First-principles data

double-layer MoSSe with AbA BcB stacking order and Se-terminated outer surfaces (planes Se, Mo, S, S, Mo, Se), under a vertical pressure of 8 GPa, sites lettered from the bottom, anions in capitals by optB86b-vdW (remark: not checked against measurements; sensitive to the choice of valence shells) → interlayer distance between facing atomic planes 2.505 angstrom